Computed values

Within GGA-PBE, Al₂LuYO₆ (space group P3̄m1) (+2% biaxial strain in the (0001) plane) is found to have a strain normal to the (0001) plane of -2.018 %.
Within GGA-PBE, HgCu₂SiS₄ (space group I4̄) (on the lattice of Cu2HgSiSe4) is found to have a mean distance to the nearest neighbour of 2.364 Å and a mean distance from the S site to its 4 nearest neighbours of 2.491 Å.
Within PET-OMat-S (machine-learned potential), Zn₅SSe₃Te (space group Imm2) is found to have an energy of formation of -0.66 eV/atom.
Within r²SCAN+rVV10, TiZrS₄ (space group R3̄m) is found to have a density of states within about 0.2 eV of the Fermi level of 0.364 states/eV per atom.